Calculations on aqueous [ZrF4(H2O)4] (dodecahedral, singlet) with B3LYP-D4/C-PCM with 12 explicit outer waters yield a mean bond length from Zr to F of 2.031 Å, a mean bond length from Zr to water of 2.373 Å, a number of hydrogen bonds donated to the outer waters of 6 and a number of hydrogen bonds accepted from the outer waters of 4.
With B3LYP-D4/C-PCM with 12 explicit outer waters, we obtain for [ZrF(H2O)7]³⁺(aq) (snub disphenoid, spin singlet) a mean bond length from Zr to F of 1.984 Å, a mean bond length from Zr to water of 2.254 Å, a number of hydrogen bonds donated to the outer waters of 12 and a number of hydrogen bonds accepted from the outer waters of 1.